Simulation summary

| Compound | Functional | Work of separation W$_{sep}$ [J/m²] | d$_{min}$ (film–substrate) [Å] | Contact potential difference Φ(Cu$_2$SnTe$_3$) − Φ(Au) [eV] |
|---|---|---|---|---|
| orthorhombic Cu$_2$SnTe$_3$(101) grown on cubic gold(111) | r²SCAN+rVV10 | 1.32 | 2.58 | -0.702 |